Calculations on the band of the Si-Cl stretch of Cl bonded to Si (one mode per cell) at the reacting site before the step H(g) + Cl* → HCl(g) (at a surface Si atom) on chlorine-terminated Si(110) surface (cell covering 1.3 square nanometres) with r2SCAN+rVV10 yield a harmonic frequency ω of 555 cm⁻¹.